Simulation summary

| Formula | Space group | Method | Lowest optical phonon at the zone centre (negative if imaginary) [cm⁻¹] |
|---|---|---|---|
| TiCu<sub>3</sub>Al<sub>2</sub> | P6<sub>3</sub>/mmc, no. 194 | DFT (PBEsol) | 75.87 |
| V<sub>2</sub>MoRu<sub>3</sub> | P4/mmm, no. 123 | DFT (PBEsol) | 93.28 |
| LuLaO2 | R-3m | DFT (PBEsol) | 109.7 |
| Nb<sub>3</sub>TiC<sub>2</sub>Ge<sub>2</sub> | P3m1, no. 156 | SevenNet-l3i5 (machine-learned potential) | 73.61 |
| Hg2Zn3S4Se | I-4m2 | PET-OMat-S (machine-learned potential) | 28.69 |
| BaNi<sub>2</sub>Ge | P6<sub>3</sub>/mmc, no. 194 | PET-OMat-S (machine-learned potential) | 35.76 |
| Cd<sub>2</sub>ZnS<sub>2</sub>Te | Imm2, no. 44 | DFT (PBEsol) | 43.14 |
| La<sub>3</sub>Pt<sub>3</sub>Ni | Imm2, no. 44 | DFT (PBEsol) | 38.07 |
| Bi<sub>3</sub>SbSe<sub>6</sub> | P2<sub>1</sub>/m, no. 11 | MACE-MPA-0 (machine-learned potential) | 12.40 |
| TiPd<sub>2</sub>Au<sub>4</sub> | C2/m, no. 12 | PET-OMAD-S (machine-learned potential) | 81.16 |
| Ti2Al3 | P4/m | DFT (PBEsol) | 186.3 |
| PdNiCu2 | R-3m | DFT (PBEsol) | 79.35 |